We ran r²SCAN+rVV10 on the band of the N-H stretch of NH bonded to Al and Hf (one mode per cell) at the reacting site after the step N-H* + Hf(NEtMe)4 → N-Hf(NEtMe)3* + HNEtMe on saturated AlN(10-10) with one Al–NH2 bond per topmost Al and one N–H bond per topmost N (cell covering 0.9 square nanometres) (remark: noisy force constants; the product may have lower forms) and found that its interatomic force constant along the bond axis, from the Cartesian Hessian is 38.1 eV/Å².